1. pristine (-111) facet of monoclinic-phase ZrO₂, ordered monolayer of the phosphonic acid C6H7O3P (R-PO(OH)2 → RPO3H* + H*, R = phenyl, H* on a surface anion): r2SCAN+rVV10 on rev-vdW-DF2 geometries (remark: this kind of calculation missed its lab check; at one density or more, protons moved, so the layer isn't quite the equation's product) preferred areal density based on per-molecule energy (2.25 versus 4.51) 2.25 molecules/nm²
2. a-Al₂O₃ (7.2 OH/nm²), inhibitor layer of 1,2,4-triazole (bound by triazole + OH* → C2H2N3* + H2O), 1.11 nm² cell: HSE06-D3(BJ)//r2SCAN+rVV10 (remark: r2SCAN+rVV10 missed its lab check on layers' densities and losses; another form might fill its gaps; one patch of a glass that a learned potential made; sensitive to the site; some protons have moved; the slab has a lower form) reaction energy per additional molecule on increasing the coverage from 1.8 to 2.7 nm⁻² -0.43 eV, reaction energy per additional molecule on increasing the coverage from 2.7 to 3.6 nm⁻² 0.07 eV
3. diamond (carbon), substitutional Ru dopant (RuC), net spin 0 μB at charge 0 and 1 μB at charge -1: HSE06 + one-dimensional multiphonon theory (remark: from an extrapolated curve; such values missed their lab check badly, and real capture can be far faster) direct multiphonon-emission cross section for conduction-band electron capture at 300 K, q = 0 7.2e-15 cm², direct multiphonon-emission cross section for conduction-band electron capture at 150 K, q = 0 9.5e-15 cm², direct multiphonon-emission cross section for conduction-band electron capture at 450 K, q = 0 6e-15 cm², C_n (300 K, direct multiphonon capture, defect charge q = 0 before capture) 1.2e-07 cm³/s, E_σ for electron capture near 300 K, initial charge state q = 0 -0.01 eV
4. a free-standing (111) film of 5 cation layers cut from monoclinic (P21/c) Hf0.5Zr0.5O2, Hf and Zr in alternate planes, with 1 × (O added as a peroxide) on each face per 49 Å² cell: PBEsol on r2SCAN+rVV10 geometries (remark: not checked against measurements) specific surface energy (mean of both faces, relative to the crystal and free O2 at 0 K) 1.40 J/m^2, E − E_ref (ref.: bulk monoclinic P21/c with isolated O₂ at 0 K) 427.1 meV per cation, energy to add oxygen from O₂ to the adsorbate-free film as peroxide, per added atom (negative if downhill) 0.175 eV, absolute difference in E_vac between the top and bottom surfaces 0.08 eV